First-principles data

According to BEEF-vdW, the Cu_Pt defect (site 2 of 4) in Pt₉SnZr₂ (space group P4/mmm) (1/18 substitution) has an average DOS within approximately ±0.4 eV of the Fermi level of 0.309 states/eV per atom.
According to r2SCAN, La8GeSe7 (space group I4/mmm) has an average DOS within approximately ±0.4 eV of the Fermi level of 0.531 states/eV per atom.
At the r2SCAN+SOC level, the Te_Cl defect in Ag₂ClF₂ (space group Fddd) (1/6 substitution) shows an average DOS within approximately ±0.4 eV of the Fermi level of 0.483 states/eV per atom.
At the PBEsol level, the W_Zr defect (15-fold site) in AlNZr₃ (space group Cmcm) (1/18 substitution) shows an average DOS within approximately ±0.4 eV of the Fermi level of 0.569 states/eV per atom.